Calculated properties

Compound & Symmetry & System & Functional & Remark & E$_{surf}$ [J/m²] \\
\hline
titanium cobalt aluminum silicide Ti$_2$CoAl$_2$Si & #63 & (100) surface plane & DFT-r2SCAN & - & 2.02 \\
AgAsO$_3$ & #216 & (110) surface plane & DFT-r2SCAN & - & 0.80 \\
Ge$_3$Si & #156 & (10$\bar{1}$2) surface plane & DFT-r2SCAN & may be polar & 1.26 \\
rubidium barium vanadium oxide RbBa$_2$VO$_5$ & #140 & (112) surface plane & DFT-r2SCAN & may be polar & 1.09 \\
beryllium aluminum tin nitride BeAl$_2$SnN$_4$ & #26 & (011) surface plane & DFT-r2SCAN & may be polar & 2.28 \\
lanthanum rhodium tantalum oxide La$_2$RhTaO$_7$ & #74 & (101) surface plane & DFT-r2SCAN & may be polar & 1.08 \\
RuScLaBaSiO$_3$ & #129 & (001) surface plane & DFT-PBEsol & - & 0.60 \\
SnAlTi$_4$B$_3$N & #187 & (0001) surface plane & DFT-r2SCAN & - & 0.31 \\
Mg5TeSe3S & P3m1 & (11-23) surface & DFT-r2SCAN & - & 0.72 \\
Hf2Ru4SnSi & P4/mmm & (111) surface & DFT-r2SCAN & - & 2.45 \\
scandium iron phosphide ScFe$_4$P$_2$ & #136 & (201) surface plane & DFT-r2SCAN & - & 1.75 \\
TaSnBaLiO$_6$ & #146 & (11$\bar{2}$3) surface plane & DFT-r2SCAN & may be polar & 1.23 \\
Fe-Ni compound Fe$_5$Ni$_3$ & #123 & (111) surface plane & DFT-r2SCAN & - & 2.47 \\
tantalum ruthenium silicide TaRuSi & #62 & (112) surface plane & DFT-r2SCAN & - & 2.38 \\
ScAlZr2N2 & P63/mmc & (10-12) surface & DFT-r2SCAN & - & 1.79 \\
YB$_3$O$_6$ & #60 & (100) surface plane & r2SCAN+rVV10 & - & 0.82 \\